We ran r2SCAN on Tb2InGe2 [#127] and found that its width of the hyperbolic range of photon energy is 0.00 eV, its chroma C* is 5, its lightness L* is 78, its redness a* is 5, its yellowness b* is -1 and its least plasma energy over polarisations is 3.40 eV.
When Pd3Ag5 [Cmmm] is calculated with r2SCAN+rVV10, the width of the hyperbolic range of photon energy is 0.00 eV, the chroma C* is 5, the lightness L* is 79, the redness a* is 2, the yellowness b* is 5 and the least plasma energy over polarisations is 6.71 eV.
When Zr4SiC3 [#194] is calculated with r2SCAN, the width of the hyperbolic range of photon energy is 0.00 eV, the chroma C* is 3, the lightness L* is 75, the redness a* is 1, the yellowness b* is 3 and the least plasma energy over polarisations is 4.00 eV.
When Ta3WTe2S6 [#44] is calculated with r2SCAN, the width of the hyperbolic range of photon energy is 0.41 eV, the chroma C* is 3, the lightness L* is 64, the redness a* is -2, the yellowness b* is -2 and the least plasma energy over polarisations is 0.57 eV.
We ran r2SCAN on Tm3Ni3Al [#63] and found that its width of the hyperbolic range of photon energy is 0.00 eV, its chroma C* is 2, its lightness L* is 78, its redness a* is 1, its yellowness b* is 2 and its least plasma energy over polarisations is 2.62 eV.
We ran r2SCAN on La10Si8O3 [#191] and found that its width of the hyperbolic range of photon energy is 0.00 eV, its chroma C* is 4, its lightness L* is 72.4, its redness a* is 4, its yellowness b* is 2 and its least plasma energy over polarisations is 1.74 eV.
We ran r2SCAN on ScTiN [Pmc21] and found that its width of the hyperbolic range of photon energy is 0.00 eV, its chroma C* is 2, its lightness L* is 74, its redness a* is -1, its yellowness b* is 2 and its least plasma energy over polarisations is 0.76 eV.
When Ta7W [#166] is calculated with r2SCAN+rVV10, the width of the hyperbolic range of photon energy is 0.00 eV, the chroma C* is 4, the lightness L* is 71, the redness a* is 4, the yellowness b* is -2 and the least plasma energy over polarisations is 7.75 eV.